{"formula": "ScPtIn₂", "sg": "I4/mmm, tetragonal", "case": "(100) facet, 4.5 Å slab", "xc": "DFT (PBEsol)", "work function Φ [eV]": 4.08}